crystal; symmetry; case; theory; remark; result; measured
As4 Se3 Te3; Cm, No. 8; -; r2SCAN+D3(BJ); -; CBM effective mass 0.13 mₑ; -
Se5S3; P1; at 4 GPa; HSE06+D3; -; "a 5.132 Å; b-axis length 6.571 Å; c lattice constant 6.585 Å; mass per unit volume 4.355 g cm⁻³; mean nearest-neighbor separation 2.154 Å; minimum first-shell coordination distance d_min of S 2.119 Å"; -
Al1 In1 Sc1 Sn1; P-1, No. 2; -; HISS; -; calculated band gap 0.00 eV; -
La6InAgZn4; I4/mmm; +2.4% uniaxial strain along [001]; HSE12; -; average DOS within approximately ±0.4 eV of the Fermi level 0.751 states/eV per atom; -
O1 Rb1 Tl1; R3m, No. 160; -; HSE06; -; "elastic tensor component C33 50.07 GPa; elastic tensor component C44 9.83 GPa; Poisson's ratio from the Hill-averaged bulk and shear moduli 0.311; longitudinal wave speed cL in a polycrystal 2.415 km/s; polycrystalline shear wave velocity 1.265 km/s; ΘD (elastic) 144.9 K"; -
Au2CdSiSe3Te; Cm; -; HSE06; -; average volume per atom 26.9 Å^3/atom; -
Al1 Sb1; -; biaxially strained by +1.6% in the (110) plane; N12-SX; -; calculated band gap 1.73 eV; unstrained Al1 Sb1 (F-43m): band gap 1.63 eV (300 K, bulk)
Fe1 Ga5 Sc1; P4/mmm, No. 123; -; HSE06; -; lowest q = 0 optical phonon frequency ν_opt (minus sign if imaginary) 96.31 1/cm; -
Ru3 Si1 Zr2; R-3m, No. 166; -; PBEsol; -; "ρ0λ within the basal plane 13.52 10⁻¹⁶ Ω m²; product of resistivity and electron mean free path along the c direction 8.257 10⁻¹⁶ Ω m²; Poisson's ratio from the Hill-averaged bulk and shear moduli 0.363; longitudinal wave speed cL in a polycrystal 5.788 km/s; polycrystalline shear wave velocity 2.681 km/s; ΘD (elastic) 359.3 K"; -
Ge2 Mg2 Si1; Cm, No. 8; -; PET-OMat-S (machine-learned potential); doubtful: it relaxed to a cell whose proportions differ from the given one's by over 8%; compression modulus 50 GPa; -
Ge1 S2 Se2 Ti1; P3m1, No. 156; -; LDA; -; average volume per atom 19.6 Å^3/atom; -
Ca1 Mo1 O8 Sr1 W1; I-4, No. 82; -; mBJ; -; calculated band gap 4.60 eV; -
C1 La3 Tl1; Pm-3m, No. 221; -; LAK; -; average DOS within approximately ±0.2 eV of the Fermi level 0.458 states/eV per atom; -
Al6 Cu1 Ru1; Fm-3m, No. 225; -; HSE06; -; average volume per atom 14.4 Å^3/atom; -
C1 N4 Ti2; P-3m1, No. 164; -; LDA; -; CBM effective mass 1.22 mₑ; -
Ca1 S2; I4/mcm, No. 140; -; PBEsol; -; average volume per atom 20.2 Å^3/atom; -
Sr2CaSbBr3; P4/mmm; -; rMGGAC; doubtful: the run may have ended in a false, metastable or unconverged electronic or spin state; calculated band gap 2.05 eV; -
Pb4 S4 Se1 Sn1; R3m, No. 160; -; LDA; -; E_f -0.58 eV atom⁻¹; -
Hf1 In3 Nb2 Ti6; Cmmm, No. 65; -; PBEsol; -; average volume per atom 18.1 Å^3/atom; -
TaW2Ru; C2/m; -; HSE06; -; average volume per atom 15.7 Å^3/atom; -
Au1 Li1 Sn1; P6_3/mmc, No. 194; -; MACE-MPA-0 (machine-learned potential); -; E_f -0.44 eV atom⁻¹; -
Pb3SnSeTe3; P4/mmm; -; SCAN; doubtful: it includes the strain energy of another functional's geometry; E_f -0.37 eV atom⁻¹; -
Pd1 V4; Fmmm, No. 69; -; HSE03; -; average DOS within approximately ±0.4 eV of the Fermi level 0.942 states/eV per atom; -
Al2 Ga1 In2 N5; R3m, No. 160; +2% axial strain in the [1-100] direction; r2SCAN; -; "strain energy 3.559 meV/atom; applied uniaxial stress (σ > 0 for tension) 4.560 GPa"; -
Ag2 Al2 S1 Se3; C2, No. 5; -; PBEsol; -; average volume per atom 23.1 Å^3/atom; -
Hg1 Mg4 Se2 Te3; R3m, No. 160; -; r2SCAN; -; average volume per atom 31.1 Å^3/atom; -
Mg1 Ni2 Zr1; Fm-3m, No. 225; -; SCAN; -; E_f -0.38 eV atom⁻¹; -
O4 Pb1 Si1; P2/c, No. 13; -; HSE06; -; calculated smallest valence-to-conduction band gap at the same k-point 2.444 eV; -
Ag1 Au4 Hg1 Sc2 Si4; Imm2, No. 44; -; r2SCAN; -; "mass per unit volume 9.949 g cm⁻³; mean nearest-neighbor separation 2.618 Å; a 4.255 Å; b-axis length 13.77 Å; c lattice constant 7.401 Å; Hg–neighbour distance averaged over the 14 closest atoms 3.167 Å"; -
Sn3Si2; R3m; -; HSE06; -; E_f 0.13 eV atom⁻¹; -
Ca1 Pt2 Sn1 Zr1; I-4m2, No. 119; -; PET-OMat-S (machine-learned potential); -; lowest q = 0 optical phonon frequency ν_opt (minus sign if imaginary) 74.80 1/cm; -
Au1 Cd1 Ga1 Te3; P1, No. 1; -; r2SCAN+D4; -; average volume per atom 31.4 Å^3/atom; -